Simulation summary

Within HSE06, cubic Fe<sub>7</sub>Pt [Im-3m, No. 229] is found to have a formation energy from the elements of -0.19 eV per atom.